Zn2SeIBr in Imm2, #44; HSE06+D3; calculated minimum vertical gap between the valence and conduction bands 2.94 eV; theoretical density 5.01 g/cm^3; energy above the lowest-energy combination of other phases 11 meV/atom
PbI2 in Fd-3m, #227; HSE06 hybrid DFT; calculated minimum vertical gap between the valence and conduction bands 3.41 eV [experimental value: PbI2 (P-3m1): band gap = 2.4 eV (approximate)]